Simulation summary

compound  space group  case  theory  result
Zr3Ir2NiZnAl2  Cm, #8  -  MS-B86bl  density of states within about 0.4 eV of the Fermi energy 0.568 states/eV per atom
intermetallic Ir2CoAl4  R-3m, #166  V_Al^0 (11-fold site), 28-atom supercell  r2SCAN meta-GGA  density of states within about 0.4 eV of the Fermi energy 0.535 states/eV per atom
intermetallic TiZn6  R-3m, #166  Ti_Zn^0 (next to 3 Ti and 8 Zn), 28-atom supercell  r2SCAN meta-GGA  density of states within about 0.4 eV of the Fermi energy 0.454 states/eV per atom
Au3Cu4InSn8  P3m1  -  AM05  density of states within about 0.4 eV of the Fermi energy 0.398 states/eV per atom
TaW3Se7Te  P3m1, #156  -  r2SCAN+rVV10  density of states within about 0.4 eV of the Fermi energy 0.248 states/eV per atom
intermetallic Sc4IrCu2In  R-3m, #166  V_Ir^0, 32-atom supercell  HSE06 hybrid DFT  density of states within about 0.4 eV of the Fermi energy 0.539 states/eV per atom
A15 tungsten  -  vanadium at a substitutional site (12-fold site), substituted fraction x = 1/32  AM05  density of states within about 0.4 eV of the Fermi energy 0.433 states/eV per atom
MgZrCo2  Fm-3m  neutral Mg vacancy, 32-atom cell  DFT (PBEsol)  density of states within about 0.4 eV of the Fermi energy 0.661 states/eV per atom
Pt2Pd4B  Fddd  neutral Pd vacancy, 28-atom cell  DFT (PBEsol)  density of states within about 0.4 eV of the Fermi energy 0.964 states/eV per atom
intermetallic ZrCu2Ga  P63/mmc, #194  Ti_Zr, substituted fraction x = 1/8  BEEF-vdW  density of states within about 0.4 eV of the Fermi energy 0.464 states/eV per atom
Mg4La2IrCu  Amm2  neutral O interstitial, 24-atom cell  N12  density of states within about 0.4 eV of the Fermi energy 0.596 states/eV per atom
lanthanum chromium iron phosphide LaCrFeP2  I-4m2, #119  Cu_Fe, substituted fraction x = 1/5  DFT (PBEsol)  density of states within about 0.4 eV of the Fermi energy 0.796 states/eV per atom; spin polarization around the Fermi energy -16.37 %; net spin magnetic moment per cell 10.39 Bohr magnetons; largest atomic spin magnetic moment 1.539 Bohr magnetons